{"compound": "Sn diffusion along the coincidence interface of Cu(111) with N-terminated WC-type TaN(0001)", "system": "matched at 4:3 surface cells, rotated by 30°, TaN strained by -0.6% and -0.6%", "method": "RPBE", "remark": "the same calculation in r2SCAN missed its lab check; an idealized interface", "relative energy of substitutional Sn, referenced to the most stable Sn state there [eV]": 0.09, "energy of the Sn_Cu–V_Cu pair relative to the most stable Sn state there [eV]": 0.00}
{"compound": "RuCl₂(CO)₃ adsorbed on O-precovered Ru(0001) with 10.1 O atoms per nm²", "system": "1.59 nm² cell", "method": "RPBE//rev-vdW-DF2", "remark": "the same calculation in rev-vdW-DF2 missed its lab check on clean surfaces", "Ead (negative = bound) [eV]": -0.54}
{"compound": "clean Ge(001)-2×1", "system": "reaction NH3(g) → NH2* + H* (dissociative adsorption; NH2 goes to the Ge atom and H to the Sn atom) at neighbouring atoms of two dimers in one row (bare Ge and bare Sn), 2.56 nm² cell", "method": "RPBE//r2SCAN+rVV10", "remark": "not checked against measurements", "pre-reaction adsorption energy, negative when bound [eV]": -0.63, "energy of the product relative to the separated reactants [eV]": 0.25}
{"compound": "diffusion of the pair of substitutional Cu and a vacancy on Ru sites along the Σ9 (221)[1-10] symmetric tilt grain boundary in CsCl-type RuAl", "method": "PBEsol", "remark": "not checked against measurements", "defect segregation energy, E_seg, from the RuAl bulk to the boundary (negative for attraction) [eV]": -0.85}
{"compound": "amorphous In-Ga oxide (In:Ga = 1:5)", "system": "Ga atom (bonded to 4 O at 1.79 to 1.92 Å), defect-free, quenched sample 5", "method": "HSE06 on r2SCAN geometries", "remark": "such values missed their lab check; a learned potential made the glass", "⁷¹Ga NMR quadrupolar coupling parameter C_Q [MHz]": 24.6}
{"compound": "GaF₃ in its bulk form", "space_group": "R-3c", "system": "etch reaction GaF3(s) + 3 NH3(g) → Ga(NH2)3(g) + 3 HF(g)", "method": "HSE06-D3(BJ)//r2SCAN+rVV10", "remark": "only r2SCAN+rVV10 has a lab check's verdict", "ΔE_overall per atom removed [eV]": 3.78}
{"compound": "Si(111) surface with every top-layer Si capped by one OH, after 2.6 OH per nm² are exchanged for Cl", "system": "reaction OH(surface) + HCl(g) → Cl(surface) + H2O(g), 1.15 nm² cell", "method": "r2SCAN+rVV10", "remark": "this method missed its lab check on metals", "ΔEr averaged over coverage from 0 to this value [eV]": -0.19, "average reaction energy from 0.9 per nm² to this coverage [eV]": -0.18}
{"compound": "one C atom replacing Si in the vicinity of the SiO₂/4H-SiC(11-20) interface", "system": "3.8 Å into the 4H-SiC from interface 1, at a site bonded to 4 C", "method": "HSE06", "remark": "one site in one model; shallow levels aren't counted", "stable charge state q for all Fermi levels in the 4H-SiC gap [e]": 0.00}